## SrAgBi₂ (space group I4/mmm)
r2SCAN+rVV10 results
volume: 28.9 Å³ per atom